substitutional tantalum on an nickel site in a-Ni₅₀Ta₅₀, mean of the per-site values by DFT (r2SCAN) (remark: this method missed its lab check; a learned potential made the glass; some hops end in hardly any well; only 1 site gave a value; sites were chosen for an easy hop of the host's atom) => activation energy of the vacancy hop relative to Ni's own (barrier difference less binding) 0.70 eV
amorphous In-Ga-Zn oxide (In:Ga:Zn = 1:2:1), Zn atom (neighbours O at 1.90, 2.00, 2.01 and 2.08 Å; nearest metal Ga at 2.79 Å; 2.09 Å from the defect) at an O vacancy (charge +2; the missing O was bonded to 1 In and 2 Zn; nearest metals Zn at 2.0 Å, In at 2.0 Å, Zn at 2.1 Å, Ga at 3.5 Å and In at 3.7 Å) by HSE06 ΔSCF on r2SCAN geometries (remark: not checked against measurements; a learned potential made the glass; includes a lasting rearrangement of the glass; without the cell's charged background, about 0.2 eV higher per unit of positive charge) => core-level Zn 2p binding-energy shift (relative to its element's mean in the defect-free film) 0.95 eV
amorphous In-Ga-Zn-O (In:Ga:Zn = 5:1:6), Ga atom (bonded to 4 O; 2.41 Å from the defect) at an O vacancy (charge +2; the missing O was bonded to 1 In, 1 Ga and 2 Zn; nearest metals Zn at 1.9 Å, Zn at 2.2 Å, Ga at 2.4 Å, In at 2.6 Å and Zn at 3.1 Å) by DFT (r2SCAN) (remark: such values missed their lab check; a learned potential made the glass) => quadrupole coupling C_Q of ⁷¹Ga 11.8 MHz, field-gradient asymmetry η 0.81
clean platinum (111) surface, ordered monolayer of the thiol C11H25NS (R-SH → RS* + ½ H2, R = 11-aminoundecyl), 4.28 molecules/nm², 2 per cell by optB88-vdW on rev-vdW-DF2 geometries (remark: not checked against measurements; noisy by about 0.05 eV) => work function of the uncoated surface 6.00 eV
initially clean Mo(100) surface with F at a coverage of 5.1 × 10¹⁴ cm⁻², recoil ejection of Mo from the surface, outward normal recoil of Mo (9 Mo-Mo, 1 Mo-F surface bonds, depth 1.48 Å below the top atom), cell area 0.79 nm², 0 K by r2SCAN molecular dynamics (remark: this method missed its lab check on differences between elements' cohesive energies; r2SCAN probably overstates the slab's magnetism; it probably has to squeeze past another atom; from the kinematics of one elastic head-on hit from behind, so not a sputtering threshold) => minimum He ion energy to give the threshold recoil 44.9 eV, minimum Ne ion energy to give the threshold recoil 12.0 eV, minimum Ar ion energy to give the threshold recoil 8.32 eV, minimum Kr ion energy to give the threshold recoil 6.94 eV, minimum Xe ion energy to give the threshold recoil 7.08 eV, minimum electron energy to give the threshold recoil 244 keV
gallium(III) nitride, Ga-site Ca complexed with Ga-site Cd (CaGa–CdGa), spin-polarized, total moment 1 μB at charge state +1 and 0 μB at charge state 0 by DD-r2SCAN (remark: the spin is unsure; may be a broken-symmetry spin state; from an extrapolated curve; such barriers missed their lab check, and real ones can be far lower) => classical capture barrier from the configuration-coordinate curves (hole capture at charge 0) 0.00 eV, Marcus capture barrier (hole capture at charge 0) 0.01 eV
a-GaZnO (Ga:Zn = 2:1), Ga atom (bonded to 4 O; 3.80 Å from the defect) at interstitial H (charge -1; as H on metal; nearest metals Zn at 1.6 Å, Ga at 1.9 Å, Ga at 2.9 Å, Ga at 2.9 Å and Ga at 3.0 Å) by DFT (r2SCAN) (remark: such values missed their lab check; a learned potential made the glass; usually not the lowest form at this charge) => quadrupole coupling C_Q of ⁷¹Ga 17.8 MHz, field-gradient asymmetry η 0.15
gas-phase abstraction MoH2(EtCp)2 + OH → MoH2(cyclo[C(CH2CH2)CHCHCHCH])(EtCp) + H2O by PW6B95-D3(BJ)//ωB97X-D3(BJ) (remark: the same calculation in ωB97M-V missed its lab check on transition metals' reaction enthalpies) => reaction enthalpy at 298 K -65.5 kJ/mol
C (space group Fd-3m), Rh on C's site, charge 0, spin 1/2, about C3v symmetry, nucleus: C with 4 C at 1.52 to 1.55 Å, 2.26 Å from the atom with the most spin, mean of 3 alike by PBEsol on HSE06 geometries => isotropic ¹³C hyperfine coupling a 38.4 MHz, axial ¹³C hyperfine coupling b (A∥ = a + 2b) 2.99 MHz, net spin on the atom (in its Voronoi cell) 0.029 electrons
gaseous CoF4, name: cobalt tetrafluoride by binary-encounter-Bethe (BEB) theory on G0W0 levels//ωB97X-D3(BJ) (remark: not checked against measurements) => total electron-impact ionization cross section at 200 eV 7.44 Å², total electron-impact ionization cross section at 500 eV 5.16 Å², total electron-impact ionization cross section at 1000 eV 3.37 Å²
boron nitride (space group F4̄3m), B-site C complexed with a H interstitial defect (C_B–Hᵢ), charge -2, C1 but nearly Cs symmetry, atom: the defect's H, with 1 C as neighbours by DFT (r2SCAN) => single-atom (Einstein) wavenumber (stiffest axis, with all other atoms held) 3405 cm-1, single-atom (Einstein) wavenumber (middle axis, with all other atoms held) 1574 cm-1, single-atom (Einstein) wavenumber (softest axis, with all other atoms held) 1370 cm-1
amorphous InGaZnO4 with 6.9 OH per nm², band of the symmetric C-H stretch of CH2 bonded to C and O (3 modes per cell) at the reacting site after the step O-H* + Si(OEt)4 → O-Si(OEt)3* + EtOH, 1.2 nm² cell by DFT-PBEsol (remark: such values missed their lab check in r2SCAN+rVV10; one small patch, and a learned potential made the glass; the product may have lower forms) => harmonic wavenumber (intensity-weighted mean) 2937 cm-1
Si(100)-(2×1) bearing one H on each dimer atom, 6.8 per nm² of these then exchanged for F, one impact of a neutral 25 eV Ar atom, normal incidence, aimed 0.1 Å from the highest Si atom, on a line passing 0.59 Å from an F 1.5 Å above the top and 0.10 Å from an Si at the top, slab at 0 K, at the moment of greatest force on the projectile by r2SCAN+rVV10 on r2SCAN geometries (remark: not checked against measurements; one trajectory, not a mean) => potential energy (relative to the slab at rest and the projectile far away) 8.41 eV
A-lanthana, La-site Ge (GeLa), spin-polarized, total moment 0 μB at charge state +1 and 1 μB at charge state 0 by hybrid DFT (HSE06) (remark: one charge is never the lowest (negative U); the host also self-traps holes; such barriers missed their lab check, and real ones can be far lower) => classical capture barrier from the configuration-coordinate curves (hole capture at charge 0) 0.71 eV
wurtzite GaN with Ca on 8.33% of the cation sites and Ti on 8.33% of the cation sites, (0001) film at 0% biaxial strain, one quasi-random Ga40Ca4Ti4N48 cell by DFT-PBEsol (remark: not checked against measurements) => longitudinal sound speed along c at open circuit 7.33 km/s
indium(III) phosphide, P-site O complexed with P-site O (OP–OP), charge 0, atom: In with 2 O at 2.69 to 2.70 Å and 2 P at 2.74 Å, 2.7 Å from the defect by PBEsol ΔSCF on r2SCAN geometries (remark: such values missed their lab check, which had only other elements; one k-point can split like atoms by about 0.3 eV) => core-level In 3d binding-energy shift (relative to the perfect crystal) -0.31 eV
gallium(III) arsenide, As-site O complexed with Ga-site Si (OAs–SiGa), charge +2, Cs symmetry, atom: the defect's Si, with 1 O and 3 As as neighbours by DFT (r2SCAN) => on-site force constant (stiffest axis, with all other atoms held) 31.7 eV/Å², on-site force constant (middle axis, with all other atoms held) 13.2 eV/Å², on-site force constant (softest axis, with all other atoms held) 11.0 eV/Å²
one helium atom introduced into the amorphous WSi₂ structure, one cell, migration-limiting saddle on the easiest endless route, neighbours W 2.05 Å, Si 2.21 Å, Si 2.36 Å, zero-point energy not included by DFT (r2SCAN) (remark: not checked against measurements; a most stable site has a host atom moved to another place, and a lower one may have been missed; for H in metallic glasses such barriers are mostly above the measured ones; a learned potential made the glass) => activation energy of diffusion 2.65 eV
bare (001) surface of monoclinic HfO₂, surface Hf atom (bonded to 4 O, and to 2 Cl of the adsorbate; 0.5 Å below the adsorbate-free surface's top heavy atom) beside intact adsorbed Cl2, coverage = 0.95/nm2 by r2SCAN ΔSCF on r2SCAN+rVV10 geometries (remark: its lab check passed, but had no case like this; the surface is metastable, as it has a lower form; partly dissociated, with a bond stretched by over 18%; its calibration, in a metal, may not carry over; at best metastable, as a reacted form is lower; a bond of the surface opens; less sure for a transition metal in a compound) => core-level Hf 4f7/2 binding energy (from the vacuum level of the adsorbate-free surface, calibrated to one measured line) 22.29 eV
a-InGaO (In:Ga = 1:2), O atom (bonded to 1 In and 2 Ga; to 1 In and 3 Ga without the defect; 3.33 Å from the defect) at an O vacancy holding one H (charge +1; as H on metal; the missing O was bonded to 1 In and 2 Ga; nearest metals Ga at 1.8 Å, Ga at 1.9 Å, In at 2.1 Å, Ga at 3.0 Å and Ga at 3.3 Å) by DFT (r2SCAN) (remark: such values missed their lab check; a learned potential made the glass) => quadrupole coupling C_Q of ¹⁷O 3.02 MHz, field-gradient asymmetry η 0.18
RhAl (space group Pm-3m), dissolved Bi, rich limits set by the pure elements or spontaneous vacancies, ignoring other compounds by optB86b-vdW on r2SCAN geometries (remark: the same calculation in r2SCAN missed its lab check; this route is in doubt) => equilibrium activation energy of diffusion by Al vacancies, from its most stable site (Rh-rich) 1.27 eV, equilibrium activation energy of diffusion by Al vacancies, from its most stable site (Al-rich) 3.16 eV
am-Ga₂O₃, Ga atom (with a share of the trapped electrons; neighbours O at 1.87, 1.96 and 1.98 Å; nearest metal Ga at 2.68 Å; 1.61 Å from the defect) at an O vacancy (charge 0; the missing O was bonded to 3 Ga; nearest metals Ga at 1.6 Å, Ga at 1.8 Å, Ga at 2.1 Å, Ga at 3.1 Å and Ga at 3.3 Å) by LAK on r2SCAN geometries (remark: such values missed their lab check; a learned potential made the glass) => quadrupole coupling C_Q of ⁷¹Ga -21.7 MHz, field-gradient asymmetry η 0.56
gas-phase dissociative electron attachment e⁻ + Ni(vtms)(CO)3 → Ni(CO)3⁻ + SiMe3(vinyl), vtms: vinyltrimethylsilane by r2SCAN-D4//ωB97X-D3(BJ) (remark: not checked against measurements) => thermochemical threshold energy at 0 K -0.48 eV
α-aluminum oxide (space group R3̄c), Al-site C complexed with Al-site Ca (CAl–CaAl), charge -3, spin 1/2, about C1 symmetry, nucleus: C with 2 O at 1.41 to 1.46 Å, 1 Al at 2.04 Å and 1 Ca at 2.75 Å, part of the defect and with the most spin by hybrid DFT (HSE06) => principal ¹³C hyperfine value (smallest in size) 225 MHz, principal ¹³C hyperfine value (middle in size) 228 MHz, principal ¹³C hyperfine value (largest in size) 479 MHz, core-polarization part of the isotropic ¹³C hyperfine coupling -90.2 MHz
Al lattice diffusion in face-centred cubic Rh by RPBE (remark: the same calculation in r2SCAN missed its lab check) => migration barrier of the pair of substitutional Al and a vacancy on Rh sites 1.55 eV
bare (111) surface of cubic bixbyite In₂O₃, Cl atom (in Cl2HSi; bonded to Si; Cl-Si 2.11 Å) of reacted SiHCl3 (split into Cl2HSi (on O) and Cl (on In)), coverage = 0.56/nm2 by HSE06 ΔSCF on r2SCAN+rVV10 geometries (remark: its lab check passed, but had no case like this; other products may be lower) => core-level Cl 2p3/2 binding energy (from the vacuum level of the adsorbate-free surface, calibrated to one measured line) 205.77 eV
a-InGaO (In:Ga = 2:1), In atom (bonded to 5 O and 1 H; to 6 O without the defect; 2.23 Å from the defect) at an O vacancy holding one H (charge +1; as H on metal; the missing O was bonded to 2 In and 1 Ga; nearest metals Ga at 2.0 Å, In at 2.1 Å, In at 2.2 Å, In at 3.4 Å and In at 3.6 Å) by DFT (r2SCAN) (remark: such values missed their lab check, which had only other elements; a learned potential made the glass; includes a lasting rearrangement of the glass; the sign means little, as η is near 1) => quadrupole coupling C_Q of ¹¹⁵In 112 MHz, field-gradient asymmetry η 1
a-InZnO (In:Zn = 1:3), O atom (bonded to 3 In and 1 Zn; 3.62 Å from the defect) at an O vacancy (charge 0; the missing O was bonded to 3 In and 1 Zn; nearest metals In at 1.8 Å, In at 2.0 Å, Zn at 2.5 Å, In at 2.7 Å and In at 3.5 Å) by LAK on r2SCAN geometries (remark: such values missed their lab check; a learned potential made the glass; it may ionize in a larger cell) => quadrupole coupling C_Q of ¹⁷O -1.65 MHz
ferroelectric LN, Nb-site Pd (PdNb) by DD-RSH-CAM => distance from the Pd atom to its nearest neighbour, O (charge +1) 1.94 Å, displacement of the Pd atom from the lattice site (charge +1) 0.25 Å, distance from the Pd atom to its nearest neighbour, O (charge 0) 1.94 Å, displacement of the Pd atom from the lattice site (charge 0) 0.21 Å, distance from the Pd atom to its nearest neighbour, O (charge -1) 1.96 Å, displacement of the Pd atom from the lattice site (charge -1) 0.15 Å
clean tantalum (110) surface, ordered monolayer of the phosphonic acid C6H7O3P (R-PO(OH)2 → RPO3* + H2, R = phenyl), 5.21 molecules/nm², 2 per cell by r2SCAN+rVV10 on rev-vdW-DF2 geometries (remark: this kind of calculation missed its lab check; such changes were mostly too negative) => change in work function on coating -3.19 eV
monoclinic zirconium dioxide (space group P2₁/c), O-site F complexed with a F interstitial defect (F_O–Fᵢ), charge +1, spin 1/2, on the O site with 3 Zr at a mean 2.09 Å, about C1 symmetry, nucleus: O with 3 Zr at 2.06 to 2.16 Å, 2.45 Å from the atom with the most spin by r2SCAN on HSE06 geometries (remark: in a test radical the isotropic part was over 25% off the all-electron value) => isotropic ¹⁷O hyperfine coupling a -26.9 MHz, axial ¹⁷O hyperfine coupling b (A∥ = a + 2b) -20.0 MHz
AlAs (space group F-43m), In on Al's site at the As core of the 30° Shockley partial, Burgers vector 1/6⟨112⟩, line along ⟨110⟩, glide plane (111), core structure: glide set, with its core atoms paired along the line, one defect per 16.1 Å of line by DFT (r2SCAN) (remark: this method missed its lab check in Si) => binding energy to the dislocation (positive if they attract, Fermi level 0.69 eV above the valence band) 0.19 eV, binding energy to the dislocation (positive if they attract, Fermi level 1.05 eV above the valence band) 0.22 eV